Relaxed structures from a DFT study of an O vacancy near the interface of Al-doped HfO2/SiO2 on Si(001)

They can include metastable forms and reference structures, such as a clean host or a free molecule. Learned potentials proposed many of the starting structures, and made any amorphous part.

A reaction's end (Al4H6Hf30O129Si122), relaxed in r2SCAN:
291
Lattice="10.8885 0 0 0 10.8885 0 1.0586 -0.7859 38.2747" pbc="T T T"
O 2.986 2.787 0.144
Si 9.408 9.184 0.281
Si 1.966 1.542 0.391
Si 9.959 4.235 0.462
Si 1.227 6.492 0.515
Si 7.261 6.91 0.55
Si 6.467 0.758 0.555
Si 4.821 9.923 0.633
Si 4.113 3.842 0.651
Si 0.232 2.592 1.666
Si 0.107 8.117 1.737
Si 8.321 10.76 1.694
Si 5.647 2.571 1.847
Si 2.878 5.417 1.831
Si 8.416 5.35 1.84
Si 5.693 8.111 1.822
Si 2.998 10.833 1.777
Si 9.723 1.254 3.03
Si 1.544 3.964 3.141
Si 7.027 3.972 3.139
Si 4.279 6.764 3.143
Si 1.559 9.452 3.056
Si 4.266 1.281 3.25
Si 9.721 6.749 3.204
Si 7.061 9.416 3.21
Si 0.198 -0.083 4.436
Si 8.398 2.613 4.471
Si 0.203 5.346 4.506
Si 5.644 5.359 4.476
Si 2.902 8.11 4.486
Si 5.659 10.785 4.54
Si 2.896 2.649 4.554
Si 8.372 8.067 4.585
Si 1.529 1.264 5.87
Si 7.025 1.278 5.861
Si 4.288 4.014 5.862
Si 9.723 3.987 5.867
Si 1.569 6.715 5.852
Si 6.983 6.698 5.897
Si 4.267 9.438 5.885
Si 9.756 9.453 5.86
Si 2.901 -0.087 7.241
Si 8.378 -0.088 7.212
Si 5.645 2.64 7.21
Si 11.073 2.628 7.24
Si 8.355 5.336 7.245
Si 2.932 5.366 7.218
Si 0.2 8.069 7.214
Si 5.619 8.067 7.25
Si 4.284 1.286 8.588
Si 9.71 1.259 8.595
Si 1.573 4 8.578
Si 6.987 3.979 8.602
Si 4.263 6.704 8.613
Si 9.72 6.723 8.597
Si 1.535 9.422 8.589
Si 7.008 9.45 8.576
Si 5.659 -0.073 9.947
Si 8.335 2.598 9.949
Si 11.108 5.361 9.941
Si 2.888 8.069 9.947
Si 11.049 -0.119 9.952
Si 2.917 2.638 9.959
Si 5.63 5.341 9.964
Si 8.346 8.093 9.959
Si 9.729 3.964 11.238
Si 1.54 1.234 11.277
Si 4.284 3.984 11.345
Si 6.97 6.736 11.309
Si 4.27 9.438 11.252
Si 7.006 1.261 11.377
Si 1.55 6.728 11.35
Si 9.679 9.45 11.368
Si 2.931 -0.109 12.619
Si 11.037 2.57 12.608
Si 8.396 5.35 12.562
Si 5.644 2.63 12.732
Si 2.945 5.375 12.697
Si 5.559 8.096 12.664
Si 11.054 8.091 12.711
Si 8.32 -0.109 12.803
Si 1.539 3.949 13.891
Si 4.263 1.226 14.042
Si 7.031 4.079 13.987
Si 9.676 6.698 14.015
Si 1.585 9.436 14.025
Si 9.716 1.279 14.132
Si 4.263 6.733 14.135
Si 6.879 9.404 14.123
Si 10.898 5.086 15.214
Si 7.852 7.575 15.21
Si 0.571 0.199 15.329
Si 2.714 2.472 15.261
Si 8.594 2.989 15.335
Si 6.16 5.866 15.254
Si 3.011 8.242 15.493
Si 5.228 10.493 15.474
O 1.611 1.372 15.795
O 9.769 4.043 15.762
O 4.128 9.359 15.941
H 3.324 3.138 16.439
O 0.839 5.546 16.531
H 8.201 7.914 16.608
O 11.13 10.34 16.746
O 7.89 2.618 16.762
O 5.901 5.434 16.812
O 5.676 0.311 16.869
O 2.31 7.656 16.875
Si 1.196 6.696 17.593
O 9.881 1.407 17.947
O 10.714 7.493 17.93
Si 10.574 -0.032 18.164
Si 8.424 2.059 18.181
Si 6.044 0.11 18.437
Si 5.482 5.495 18.355
O 3.982 4.912 18.463
O 9.494 9.749 18.628
O 7.395 0.956 18.693
O 6.338 9.435 18.698
O 1.703 5.975 18.964
O 5.62 6.98 18.973
O 8.2 7.565 18.986
Si 9.695 8.182 18.978
O 6.409 4.521 19.225
O 0.821 0.098 19.322
O 8.582 3.182 19.341
O 4.927 0.66 19.469
Si 6.716 8.073 19.464
Si 2.809 4.943 19.57
O 2.243 3.445 19.902
Si 7.568 4.082 20.222
O 10.365 8.09 20.445
O 8.417 5.376 20.768
Si 0.594 0.599 20.865
O 9.825 0.888 20.949
O 3.414 5.517 20.967
O 6.684 8.238 21.067
O 7.046 0.187 21.301
Si 2.006 2.535 21.261
Hf 5.04 0.764 21.443
H 9.878 3.368 21.381
O 6.874 3.281 21.463
Si 8.528 0.49 21.816
O 3.449 2.08 21.948
O 0.874 10.26 21.926
H 9.639 3.189 22.056
O 4.003 10.204 22.144
Si 8.992 5.834 22.199
O 1.993 7.885 22.183
Hf 10.898 8.445 22.264
O 1.288 3.446 22.36
O 10.611 5.819 22.428
Al 7.56 8.668 22.471
O 8.963 9.902 22.548
Hf 3.173 6.445 22.648
O 8.806 7.404 22.649
O 8.316 1.446 23.137
O 8.205 4.876 23.264
O 5.559 1.483 23.36
Hf 6.919 2.98 23.442
Al 11.501 4.625 23.389
O 4.354 7.777 23.423
Hf 2.894 9.466 23.545
O 1.967 5.645 24.041
O 6.95 9.082 24.073
O 0.807 8.751 24.227
O 5.151 3.799 24.344
Hf 3.846 2.087 24.41
O 2.606 0.415 24.536
O 10.409 3.917 24.588
Hf 8.634 -0.177 24.651
O 10.387 0.72 24.669
O 2.25 3.243 24.948
Hf 5.589 8.004 25.22
Hf 8.732 5.206 25.263
O 6.942 6.261 25.27
O 7.582 3.489 25.372
O 3.946 9.339 25.358
Hf 11.288 2.24 25.451
O 4.303 6.295 25.708
O 10.254 6.371 25.677
O 7.598 0.923 25.794
Hf 2.497 5.131 26.032
Hf 11.048 8.206 26.033
O 9.327 9.378 26.005
Hf 5.698 4.787 26.12
O 4.326 1.487 26.294
Hf 2.978 -0.141 26.658
O 1.519 1.398 26.896
O 3.928 4.107 26.99
O 1.553 6.782 26.969
O 6.348 8.566 27.015
O 10.082 2.322 27.139
O 0.981 4.268 27.132
O 1.488 9.346 27.105
Hf 8.089 2.28 27.156
O 8.699 4.743 27.332
O 6.289 3.274 27.547
O 9.967 7.674 27.822
O 6.146 5.909 27.866
Hf 10.463 5.682 27.99
Hf 8.701 9.291 28.003
O 3.889 9.093 28.182
O 7.974 0.391 28.288
Hf 4.447 2.455 28.285
O 3.174 0.778 28.529
Hf 0.979 2.603 28.517
Hf 2.1 7.986 28.62
Hf 5.644 7.72 28.72
O 3.658 6.647 29.003
O 10.22 9.986 29.037
O 2.76 3.334 29.188
Hf 7.123 4.743 29.161
O 7.655 8.285 29.349
O 7.982 2.853 29.4
O 5.466 0.965 29.454
O 10.838 4.103 29.465
O 11.687 6.601 29.579
O 5.236 3.924 29.791
O 8.945 5.788 29.764
Hf 3.9 -0.534 29.88
Hf 7.435 1.091 30.051
O 1.914 9.488 30.083
Hf 3.605 5.036 30.18
O 0.838 1.501 30.281
O 6.477 6.338 30.43
O 5.08 8.716 30.47
Hf 10.969 -0.428 30.732
Al 8.108 7.115 30.738
Hf 10.949 5.372 31.034
O 8.941 0.199 31.11
O 1.985 4.87 31.439
O 3.839 -0.018 31.766
O 6.586 0.355 31.813
O 4.059 6.159 31.778
Al 1.227 2.201 31.896
O 9.49 6.634 32.038
O 7.506 8.272 32
Hf 5.451 7.642 32.247
O 10.117 9.181 32.22
O 10.888 3.476 32.335
O 0.955 7.089 32.517
Si 5.168 0.048 32.643
O 11.476 0.663 32.623
O 2.755 2.492 32.644
Hf 7.988 10.055 32.734
Si 10.4 7.719 32.897
O 7.279 3.463 33.134
Hf 2.575 6.034 33.229
O 6.286 6.074 33.204
O 5.68 9.511 33.218
O 3.545 8.011 33.353
O 5.124 1.411 33.487
O 4.684 3.953 33.515
O 9.167 1.429 33.586
Si 3.945 2.509 33.714
Si 6.191 4.577 33.738
Si 10.699 0.95 34.026
Si 10.96 3.738 34.005
Si 8.301 2.737 34.194
O 1.066 4.945 34.186
O 9.425 3.871 34.541
O 10.122 7.994 34.489
O 11.418 2.275 34.628
O 3.495 -0.43 34.659
O 7.624 -0.448 34.667
Si 3.222 8.867 34.708
O 10.68 -0.333 34.985
O 3.483 5.867 34.992
O 1.638 8.643 34.977
O 3.516 2.131 35.246
O 6.598 4.595 35.289
O 7.506 2.07 35.422
Si 11.028 9.016 35.43
Si 7.087 0.54 35.836
Si 3.889 0.65 35.84
O 4.046 8.224 35.938
O 5.479 0.484 36.146
Si 3.905 6.644 36.323
Si 6.366 4.949 36.823
O 5.303 6.152 36.96
O 10.862 8.893 37.023
O 2.914 0.25 37.09
O 7.852 0.236 37.232
H 10.358 2.902 37.521
O 7.753 5.411 37.476
O 2.794 6.513 37.477
H 5.609 8.824 37.489
O 5.838 3.624 37.558
O 1.246 4.561 38.246
O 9.38 7.225 38.252

A reaction's end (Al4H6Hf30O129Si122), relaxed in r2SCAN:
291
Lattice="10.8885 0 0 0 10.8885 0 1.0586 -0.7859 38.2747" pbc="T T T"
O 2.99 2.783 0.137
Si 9.415 9.186 0.266
Si 1.972 1.538 0.403
Si 9.97 4.244 0.458
Si 1.238 6.498 0.513
Si 6.482 0.762 0.55
Si 4.118 3.841 0.631
Si 7.27 6.913 0.555
Si 4.832 9.931 0.628
Si 0.244 2.605 1.663
Si 0.121 8.131 1.725
Si 8.34 10.77 1.681
Si 5.662 2.584 1.83
Si 2.896 5.425 1.817
Si 8.435 5.363 1.84
Si 5.707 8.124 1.818
Si 3.018 10.844 1.783
Si 9.735 1.269 3.02
Si 1.571 9.467 3.046
Si 1.561 3.981 3.131
Si 7.039 3.988 3.126
Si 4.291 6.778 3.13
Si 4.286 1.302 3.241
Si 9.739 6.769 3.195
Si 7.079 9.433 3.198
Si 0.218 -0.06 4.422
Si 5.683 -0.079 4.526
Si 8.414 2.635 4.455
Si 2.918 2.673 4.541
Si 0.226 5.37 4.492
Si 5.664 5.381 4.46
Si 2.92 8.131 4.469
Si 8.394 8.091 4.573
Si 7.046 1.306 5.845
Si 4.309 4.042 5.846
Si 9.741 4.015 5.846
Si 1.589 6.745 5.835
Si 9.777 9.481 5.844
Si 1.55 1.29 5.852
Si 7.003 6.725 5.878
Si 4.286 9.465 5.863
Si 2.927 -0.054 7.219
Si 8.405 -0.052 7.191
Si 0.209 2.663 7.216
Si 5.67 2.671 7.192
Si 2.958 5.404 7.195
Si 8.38 5.369 7.224
Si 0.226 8.104 7.195
Si 5.642 8.101 7.225
Si 1.598 4.043 8.545
Si 7.03 9.49 8.546
Si 4.308 1.32 8.567
Si 9.737 1.298 8.571
Si 7.012 4.015 8.58
Si 4.287 6.744 8.589
Si 9.747 6.76 8.573
Si 1.561 9.46 8.568
Si 11.083 -0.072 9.927
Si 5.688 -0.034 9.924
Si 8.368 2.641 9.922
Si 2.943 2.688 9.922
Si 5.656 5.385 9.934
Si 11.143 5.405 9.914
Si 2.919 8.114 9.924
Si 8.374 8.14 9.921
Si 1.57 1.298 11.244
Si 9.766 4.009 11.205
Si 4.298 9.482 11.233
Si 7.037 1.307 11.346
Si 4.304 4.032 11.312
Si 1.584 6.775 11.326
Si 7 6.786 11.264
Si 9.707 9.498 11.329
Si 8.435 5.411 12.504
Si 2.971 -0.027 12.58
Si 11.069 2.626 12.589
Si 5.6 8.134 12.633
Si 5.675 2.686 12.688
Si 2.976 5.422 12.677
Si 11.083 8.146 12.67
Si 8.36 -0.056 12.767
Si 1.562 4.008 13.882
Si 7.068 4.146 13.914
Si 4.31 1.296 14.019
Si 9.703 6.751 13.968
Si 1.602 9.529 13.955
Si 9.74 1.337 14.112
Si 4.313 6.767 14.112
Si 6.923 9.458 14.074
Si 2.756 2.535 15.238
Si 10.898 5.142 15.189
Si 6.236 5.91 15.226
Si 7.894 7.641 15.169
Si 0.602 0.27 15.312
Si 8.593 3.053 15.29
Si 3.053 8.339 15.357
Si 5.29 10.551 15.43
O 9.773 4.095 15.748
O 1.656 1.431 15.772
O 4.17 9.427 15.849
H 3.364 3.197 16.419
O 0.81 5.664 16.504
H 8.242 7.975 16.569
O 7.811 2.687 16.682
O 2.284 7.815 16.71
O 6.139 5.414 16.791
O 11.154 10.455 16.758
O 5.739 0.29 16.857
Si 1.175 6.904 17.455
O 9.775 1.503 17.849
O 10.709 7.706 17.802
Si 10.507 0.106 18.119
Si 8.324 2.16 18.12
O 3.998 5.205 18.206
Si 5.571 5.571 18.282
Si 6.054 0.102 18.441
O 9.485 9.868 18.646
O 7.304 1.092 18.714
O 6.519 9.476 18.72
O 1.731 6.329 18.86
O 5.739 7.055 18.867
Si 9.741 8.29 18.947
O 8.303 7.577 18.969
O 0.684 0.376 19.347
O 8.521 3.295 19.256
O 6.271 4.55 19.309
O 4.863 0.495 19.441
Si 2.891 5.339 19.362
Si 6.828 8.087 19.457
O 2.264 3.825 19.627
Si 7.5 4.083 20.231
O 10.432 8.201 20.403
O 3.526 5.855 20.748
O 8.362 5.334 20.829
Si 11.157 0.685 20.867
O 9.571 1.012 21.018
H 0.97 2.091 21.087
Si 2.354 3.124 21.057
O 6.793 8.155 21.067
O 6.901 0.162 21.313
Hf 4.912 0.652 21.429
O 3.429 2.04 21.351
O 6.879 3.204 21.456
O 0.73 -0.423 21.92
Si 8.334 0.441 21.911
O 1.824 7.896 22.145
O 2.088 4.158 22.24
Hf 10.843 8.609 22.25
O 3.904 10.093 22.177
Si 9.064 5.605 22.257
O 10.594 5.206 22.433
Al 7.645 8.437 22.515
O 8.876 9.835 22.525
Hf 2.867 6.316 22.561
O 9.015 7.245 22.662
O 8.103 1.304 23.276
H 11.29 2.469 23.264
O 8.139 4.77 23.325
O 5.261 1.544 23.357
Hf 6.788 2.949 23.442
Al 0.752 4.203 23.533
O 4.095 7.547 23.483
Hf 2.859 9.384 23.639
O 6.945 8.881 24.069
O 1.749 5.708 24.196
O 0.754 8.786 24.225
O 5.123 3.821 24.331
O 2.661 0.412 24.593
Hf 8.427 -0.345 24.768
O 10.212 0.453 24.763
Hf 3.831 2.168 24.806
O 2.077 3.284 24.797
O 10.361 3.91 24.873
Hf 5.477 7.813 25.207
Hf 11.188 2.043 25.311
Hf 8.712 5.056 25.332
O 6.865 6.145 25.282
O 7.479 3.382 25.413
O 3.887 9.23 25.384
O 7.518 0.826 25.921
O 4.245 6.18 25.85
Hf 2.417 5.134 26.033
O 9.999 6.402 26.03
Hf 11.031 8.167 26.034
O 9.209 9.215 26.138
Hf 5.673 4.694 26.165
O 4.443 1.261 26.474
Hf 2.951 -0.228 26.718
O 3.851 3.744 26.674
O 1.582 1.467 26.775
O 1.586 6.839 26.872
O 6.087 8.438 26.972
O 10.065 2.207 27.142
O 1.381 9.395 27.072
Hf 8.064 2.242 27.227
O 0.956 4.344 27.273
O 8.615 4.575 27.404
O 6.227 3.222 27.628
O 6.076 5.835 27.896
Hf 10.38 5.652 28.064
O 10.386 7.828 28.122
O 3.725 9.097 28.202
Hf 8.903 9.368 28.153
O 7.927 0.342 28.363
Hf 4.387 2.385 28.354
Hf 0.912 2.554 28.467
O 3.03 0.761 28.604
Hf 1.909 7.965 28.616
Hf 5.532 7.664 28.699
O 10.352 -0.558 29.007
O 3.581 6.647 28.958
O 2.713 3.357 29.1
Hf 7.047 4.693 29.203
O 7.72 8.268 29.286
O 5.377 0.924 29.519
O 7.901 2.805 29.484
O 10.727 3.988 29.521
O 0.917 6.361 29.614
O 8.917 5.783 29.725
O 5.122 3.942 29.813
Hf 3.793 -0.579 29.919
Hf 7.363 1.037 30.107
Hf 3.457 5.034 30.148
O 1.822 9.436 30.151
O 0.883 1.56 30.335
O 6.457 6.345 30.426
O 5.048 8.699 30.443
Al 8.093 7.116 30.698
Hf 10.995 -0.349 30.802
O 8.904 0.149 31.144
Hf 10.914 5.25 31.07
O 1.95 4.695 31.515
O 3.985 6.133 31.748
O 3.8 -0.089 31.819
O 6.551 0.288 31.857
Al 1.243 2.279 31.933
O 9.482 6.61 32
O 7.485 8.247 31.978
Hf 5.415 7.599 32.214
O 10.14 9.149 32.203
O 10.831 3.468 32.428
O 0.946 7 32.524
Si 5.134 -0.02 32.688
O 11.468 0.713 32.653
O 2.756 2.442 32.729
Hf 7.977 10 32.751
Si 10.404 7.68 32.868
O 7.283 3.451 33.143
O 6.245 6.043 33.178
O 5.651 9.435 33.245
Hf 2.563 5.966 33.257
O 3.52 7.96 33.35
O 5.119 1.353 33.524
O 9.153 1.424 33.625
O 4.691 3.911 33.562
Si 6.188 4.558 33.744
Si 3.958 2.467 33.769
Si 10.685 0.952 34.058
Si 10.931 3.726 34.099
Si 8.28 2.723 34.226
O 1.058 4.916 34.271
O 10.115 7.963 34.464
O 9.393 3.854 34.625
O 3.48 -0.461 34.673
O 7.61 -0.483 34.68
O 11.389 2.259 34.711
Si 3.215 8.832 34.698
O 10.669 -0.366 34.968
O 3.498 5.834 35.008
O 1.631 8.606 34.971
O 3.537 2.096 35.304
O 6.629 4.618 35.286
O 7.447 2.047 35.424
Si 11.019 8.984 35.408
Si 7.073 0.509 35.842
Si 3.886 0.601 35.867
O 4.053 8.206 35.928
O 5.473 0.417 36.179
Si 3.919 6.632 36.326
Si 6.378 4.947 36.822
O 5.318 6.151 36.97
O 10.856 8.874 37.004
O 2.909 0.21 37.117
O 7.868 0.23 37.228
H 10.363 2.911 37.522
O 5.834 3.615 37.533
O 7.761 5.395 37.494
O 2.806 6.519 37.478
H 5.61 8.823 37.489
O 1.256 4.57 38.242
O 9.383 7.228 38.251

A reaction's end (Al4H6Hf30O129Si122), relaxed in r2SCAN:
291
Lattice="10.8885 0 0 0 10.8885 0 1.0586 -0.7859 38.2747" pbc="T T T"
O 2.975 2.779 0.135
Si 9.405 9.165 0.3
Si 1.959 1.528 0.375
Si 9.945 4.221 0.452
Si 1.214 6.473 0.518
Si 7.254 6.896 0.535
Si 6.458 0.737 0.56
Si 4.809 9.907 0.63
Si 4.102 3.818 0.674
Si 0.216 2.574 1.65
Si 0.094 8.092 1.748
Si 8.308 10.74 1.701
Si 8.398 5.332 1.83
Si 2.859 5.397 1.836
Si 5.677 8.089 1.809
Si 2.981 10.816 1.767
Si 5.631 2.542 1.859
Si 9.705 1.244 3.024
Si 1.519 3.944 3.138
Si 7.007 3.959 3.134
Si 4.259 6.752 3.137
Si 1.542 9.44 3.051
Si 9.697 6.728 3.204
Si 7.037 9.395 3.207
Si 4.241 1.257 3.252
Si 0.177 10.793 4.426
Si 8.376 2.601 4.465
Si 0.178 5.326 4.505
Si 5.621 5.345 4.468
Si 2.881 8.098 4.479
Si 5.634 10.763 4.539
Si 2.87 2.63 4.55
Si 8.348 8.048 4.582
Si 1.542 6.705 5.843
Si 9.731 9.444 5.848
Si 1.5 1.248 5.865
Si 6.998 1.267 5.851
Si 4.261 4.002 5.851
Si 9.694 3.973 5.865
Si 6.954 6.684 5.892
Si 4.238 9.422 5.884
Si 2.868 -0.101 7.236
Si 8.351 -0.099 7.199
Si 5.616 2.63 7.2
Si 11.042 2.613 7.234
Si 8.323 5.323 7.241
Si 2.905 5.357 7.207
Si 5.587 8.051 7.244
Si 11.059 8.061 7.202
Si 9.673 1.25 8.59
Si 4.249 1.278 8.573
Si 1.541 3.992 8.558
Si 6.95 3.971 8.6
Si 4.231 6.692 8.611
Si 9.685 6.72 8.582
Si 1.501 9.41 8.587
Si 6.976 9.442 8.559
Si 5.623 -0.083 9.924
Si 11.011 -0.129 9.946
Si 2.884 2.636 9.94
Si 8.295 2.589 9.943
Si 11.074 5.356 9.914
Si 2.853 8.054 9.944
Si 8.305 8.084 9.945
Si 5.595 5.334 9.968
Si 9.69 3.974 11.21
Si 4.244 9.429 11.234
Si 1.504 1.24 11.253
Si 4.239 3.977 11.343
Si 1.51 6.705 11.34
Si 6.933 6.737 11.312
Si 6.952 1.251 11.362
Si 9.631 9.44 11.354
Si 2.907 -0.101 12.578
Si 10.998 2.59 12.573
Si 8.367 5.35 12.555
Si 5.596 2.621 12.728
Si 2.898 5.357 12.706
Si 5.518 8.097 12.672
Si 11.005 8.068 12.682
Si 8.259 -0.118 12.782
Si 1.486 3.933 13.909
Si 1.548 9.437 13.939
Si 4.207 1.222 14.041
Si 6.987 4.081 13.965
Si 9.64 6.692 14.023
Si 9.649 1.31 14.058
Si 4.208 6.729 14.138
Si 6.83 9.411 14.142
Si 0.473 0.178 15.198
Si 10.854 5.077 15.239
Si 6.117 5.857 15.243
Si 7.803 7.569 15.204
Si 2.625 2.417 15.275
Si 8.539 2.99 15.323
Si 2.933 8.263 15.45
Si 5.161 10.501 15.491
O 1.523 1.294 15.779
O 9.714 4.036 15.773
O 4.058 9.358 15.919
H 3.214 3.059 16.476
O 10.868 10.236 16.512
O 0.793 5.529 16.565
H 8.134 7.879 16.611
O 7.822 2.593 16.738
O 5.912 5.384 16.798
O 2.164 7.722 16.808
O 5.545 0.321 16.905
Si 1.114 6.737 17.58
O 9.779 1.317 17.877
O 10.586 7.443 17.93
Si 10.339 -0.194 17.952
Si 8.351 2.022 18.157
Si 5.456 5.487 18.331
O 3.945 4.91 18.416
O 9.203 9.642 18.395
Si 5.933 0.126 18.472
O 7.3 0.952 18.693
O 6.214 9.45 18.732
O 5.524 6.992 18.9
Si 9.534 8.148 18.938
O 1.72 6.131 18.959
O 8.061 7.492 19.024
O 0.594 -0.299 19.093
O 8.531 3.136 19.322
O 6.375 4.545 19.251
O 4.856 0.728 19.525
Si 6.591 8.07 19.472
Si 2.874 5.18 19.593
O 2.274 3.77 20.188
Si 7.547 4.059 20.214
O 10.226 8.199 20.397
Si 11.271 0.289 20.592
H 1.278 1.425 20.594
O 9.673 0.747 20.765
O 8.452 5.302 20.76
O 3.64 5.892 20.831
O 6.557 8.25 21.072
O 6.926 0.216 21.338
Hf 4.973 0.905 21.494
O 6.864 3.297 21.49
Si 2.148 3.293 21.745
Si 8.44 0.476 21.767
O 0.729 10.158 21.788
H 0.902 2.617 22.12
O 3.453 2.391 22.221
Si 8.993 5.853 22.163
O 1.942 7.856 22.218
Hf 10.837 8.351 22.232
O 3.916 10.354 22.18
O 10.629 5.943 22.265
O 8.721 7.417 22.544
Al 7.464 8.667 22.471
O 1.991 4.654 22.643
Hf 3.152 6.426 22.645
O 8.867 9.933 22.591
O 8.423 1.514 23.037
O 8.315 4.892 23.299
O 5.628 1.536 23.404
Hf 7.033 3.018 23.477
O 4.298 7.777 23.525
Hf 2.909 9.46 23.594
Al 11.461 5.352 23.744
O 6.834 8.977 24.056
O 0.839 8.992 24.188
O 5.274 3.838 24.417
Hf 3.96 2.14 24.48
O 2.021 6.161 24.488
Hf 9.003 -0.002 24.587
O 2.724 0.468 24.585
O 10.627 1.002 24.596
O 10.563 4.115 24.653
O 10.345 6.614 24.771
O 2.417 3.399 25.01
Hf 8.799 5.394 25.322
O 6.999 6.302 25.339
Hf 5.586 8.033 25.26
O 7.701 3.6 25.391
O 3.984 9.369 25.414
Hf 11.456 2.501 25.517
O 7.838 1.031 25.686
O 4.415 6.325 25.922
Hf 11.106 8.161 25.904
O 9.506 9.48 25.96
Hf 5.814 4.774 26.192
Hf 2.627 5.209 26.18
O 4.44 1.464 26.372
Hf 3.013 -0.12 26.649
O 1.647 1.454 26.887
Hf 8.241 2.34 27.116
O 4.065 4.079 27.081
O 1.358 6.705 27.097
O 6.5 8.571 27.093
O 1.561 9.274 27.069
O 10.22 2.289 27.219
O 1.058 4.211 27.174
O 8.911 4.675 27.282
O 9.688 7.33 27.331
O 6.411 3.247 27.597
Hf 8.634 9.125 27.869
O 6.297 5.854 27.952
Hf 10.577 5.594 28.128
O 8.099 0.276 28.209
O 3.949 9 28.209
Hf 4.529 2.401 28.301
O 3.198 0.744 28.57
Hf 1.079 2.514 28.57
Hf 2.118 7.981 28.637
Hf 5.715 7.657 28.748
O 3.63 6.545 28.988
O 10.221 9.521 29.057
O 2.842 3.275 29.25
Hf 7.159 4.643 29.273
O 5.548 0.857 29.399
O 8.092 2.763 29.401
O 7.712 8.174 29.369
O 10.971 4.054 29.548
O 11.599 6.665 29.651
O 8.994 5.688 29.83
Hf 3.971 -0.593 29.862
O 5.317 3.841 29.867
Hf 7.522 0.975 29.957
O 1.972 9.437 30.085
Hf 3.676 4.977 30.22
O 11.712 1.355 30.258
O 6.519 6.263 30.51
O 5.147 8.648 30.481
Hf 10.946 -0.597 30.685
Al 8.155 7.046 30.778
O 8.997 0.087 31.046
Hf 10.994 5.33 31.122
O 2.041 4.882 31.448
O 3.903 -0.054 31.738
O 6.658 0.341 31.779
O 4.108 6.142 31.796
Al 1.238 2.06 31.874
O 7.552 8.221 32.026
O 9.51 6.56 32.11
O 10.947 3.385 32.315
Hf 5.502 7.606 32.274
O 10.134 9.112 32.26
Si 5.235 0.037 32.605
O 11.491 0.544 32.613
O 2.77 2.418 32.595
O 0.977 7.044 32.564
Hf 8.014 10.016 32.738
Si 10.416 7.658 32.952
O 7.293 3.437 33.139
Hf 2.626 6.007 33.244
O 5.742 9.505 33.198
O 6.305 6.046 33.264
O 3.584 7.986 33.369
O 5.163 1.394 33.454
O 9.185 1.367 33.542
O 4.68 3.926 33.471
Si 3.958 2.468 33.67
Si 6.192 4.534 33.751
Si 10.712 0.869 34.004
Si 11.013 3.653 33.984
Si 8.332 2.686 34.165
O 1.113 4.866 34.156
O 9.472 3.806 34.501
O 10.147 7.931 34.542
O 11.447 2.186 34.606
O 3.527 -0.458 34.651
O 7.653 -0.489 34.673
Si 3.244 8.845 34.718
O 10.668 -0.388 34.994
O 3.502 5.834 35.016
O 1.66 8.625 34.987
O 3.534 2.104 35.206
O 6.552 4.513 35.31
O 7.555 2.028 35.408
Si 11.049 8.976 35.458
Si 7.112 0.509 35.833
Si 3.909 0.632 35.823
O 4.063 8.198 35.951
O 5.5 0.476 36.13
Si 3.915 6.621 36.344
Si 6.367 4.916 36.837
O 5.307 6.121 36.984
O 2.928 0.24 37.07
O 10.896 8.872 37.051
O 7.858 0.211 37.239
O 7.767 5.403 37.446
H 10.345 2.893 37.508
O 2.792 6.502 37.488
H 5.606 8.817 37.483
O 5.867 3.602 37.605
O 1.231 4.55 38.237
O 9.371 7.217 38.248
